Simulation summary

an O vacancy near the interface of HfO2/SiO2 on Si(110), 1.2 Å into the amorphous SiO2 from interface 1, the upper (110) face of Si against SiO2, at a site bonded to 2 Si
functional: HISS
remark: one site in one model; a metastable level in HSE06; not converged with the cell's size; the same calculation in HSE06 missed its lab check
transition level above valence band of Si (+2/+1): 0.27 eV

interstitial O near the interface of SiO2 on Si(001), 0.4 Å into the Si from interface 1, bonded to 2 Si at charge +2, bonded to 2 Si at charge -2
functional: HSE06
remark: one site in one model; one charge is only metastable; includes a wider rearrangement of the stack; the defect moves or rebonds away from this site; its depth differs with its charge; this method missed its lab check
transition level above valence band of Si (+2/+1): -0.09 eV
transition level below conduction band of Si (+2/+1): 1.22 eV
transition level above valence band of amorphous SiO2 (+2/+1): 3.51 eV
transition level below conduction band of amorphous SiO2 (+2/+1): 3.97 eV
transition level above valence band of Si (+2/0): -1.34 eV
transition level below conduction band of Si (+2/0): 2.46 eV

Si vacancy with 2 added H atoms near the HfO2/Si(001) interface, in the silicon, 3.1 Å away from interface 1 with HfO2, top (001) face
functional: TASK
remark: one site in one model; a metastable level in HSE06; the passivant doesn't stay bonded at the defect; includes a wider rearrangement of the stack; its rebonding leaves an atom further out short of a bond; its depth differs with its charge; the same calculation in HSE06 missed its lab check
transition level above valence band of Si (+4/+3): 0.26 eV